Simulation summary

* epsilon-iron monosilicide, (001) surface, 4.4 Å thick: DFT-PBEsol magnetic moment per atom 0.7 μ_B/atom
* MnBiO4 (space group #141): HLE16 magnetic moment per atom 0.3 μ_B/atom
* Cd4MnS4Se (space group I-4), (100) surface, 18.3 Å film: HISS magnetic moment per atom 0.5 μ_B/atom
* Ag2Cu3F8 (space group C2/m), (110) surface, 5.1 Å film: PBEsol+U magnetic moment per atom 0.0 μ_B/atom
* CrNi5 (space group #123), (110) surface, 5.2 Å thick: DFT (r2SCAN) (remark: doubtful) magnetic moment per atom 0.7 μ_B/atom
* MoRuIrO6 (space group P3m1): hybrid DFT (HSE06) magnetic moment per atom 0.2 μ_B/atom
* LuCrO4 (space group I41/amd), (110) surface, 9.9 Å film: DFT (r2SCAN) magnetic moment per atom 0.2 μ_B/atom
* CsK2Cr3Te6 (space group #12): DFT (r2SCAN) magnetic moment per atom 0.8 μ_B/atom
* Ti3Cu4Al2 (space group #164), (11-20) surface, 4.2 Å thick: DFT-PBEsol magnetic moment per atom 0.2 μ_B/atom
* Ru3Co2Ni2 (space group #8), (010) surface, 6.4 Å thick: DFT-PBEsol magnetic moment per atom 0.4 μ_B/atom
* Fe5Si (space group #123), (101) surface, 10.6 Å thick: mBEEF magnetic moment per atom 2.1 μ_B/atom
* Mn6Co5Pt (space group #71), (001) surface, 18.2 Å thick: HISS (remark: doubtful: the cells may be in different spin or electronic states, so their differences needn't come from the stated change) magnetic moment per atom 2.7 μ_B/atom
* Nb4MnRuIr6 (space group C2/m): DFT (r2SCAN) magnetic moment per atom 0.2 μ_B/atom
* Co2PdNi6 (space group #12), (001) surface, 21.3 Å thick: DFT (LDA) magnetic moment per atom 0.8 μ_B/atom
* LaCoNiP2 (space group #119), (100) surface, 7.6 Å thick: DFT (r2SCAN) magnetic moment per atom 0.1 μ_B/atom
* chromium thiophosphate (space group #12), sheet, number of layers: 1: hybrid DFT (HSE06) magnetic moment per atom 0.5 μ_B/atom
* CoNi3Pt4 (space group #1): DFT-PBEsol magnetic moment per atom 0.7 μ_B/atom
* LiVF4 (space group Cmmm): hybrid DFT (HSE06) magnetic moment per atom 0.3 μ_B/atom
* CoPt, (001) film, approx. thickness 7 Å, Pd instead of the outermost Pt: hybrid DFT (HSE06) magnetic moment per atom 1.1 μ_B/atom
* V2Pd3 (space group #63), (001) surface, 6.5 Å thick: MS-B86bl magnetic moment per atom 0.9 μ_B/atom
* NbCo (space group #194), (10-10) surface, 4.3 Å thick: DFT (r2SCAN) magnetic moment per atom 0.7 μ_B/atom
* MnPt2Zn8 (space group #71), (010) surface, 7.0 Å thick: hybrid DFT (HSE06) (remark: not the ground state) magnetic moment per atom 0.4 μ_B/atom
* RhCo2Pt (space group #119), (100) surface, 3.7 Å thick: optB88-vdW magnetic moment per atom 1.3 μ_B/atom
* Co2Cu2Al (space group #166), (10-11) surface, 4.4 Å thick: hybrid DFT (HSE06) magnetic moment per atom 0.8 μ_B/atom
* Mg2MnI6 (space group #162), sheet, 2L: PBEsol+SOC magnetic moment per atom 0.6 μ_B/atom
* FePtNi2 (space group #139), (100) surface, 7.3 Å thick: DFT (r2SCAN) magnetic moment per atom 1.3 μ_B/atom
* TiCoNiGa (space group #216): DFT-PBEsol magnetic moment per atom 0.0 μ_B/atom
* NiFe (space group #141), (001) surface, 12.4 Å thick: DFT (r2SCAN) magnetic moment per atom 1.9 μ_B/atom
* TaCoNi2, (100) film, approx. thickness 7 Å, Mn instead of the outermost Co: DFT-PBEsol magnetic moment per atom 0.5 μ_B/atom
* V4CrMn3 (space group #123), (110) surface, 6.0 Å thick: DFT-PBEsol (remark: doubtful) magnetic moment per atom 0.2 μ_B/atom
* Ni5Si (space group Pmmn), (001) surface, 9.8 Å film: WC magnetic moment per atom 0.2 μ_B/atom
* GdP5 (space group #11), (001) surface, 15.5 Å thick: DFT-PBEsol (remark: doubtful: the cells may differ in a second way, such as a distortion that only some of them made, so their differences needn't come from the stated change) magnetic moment per atom 1.2 μ_B/atom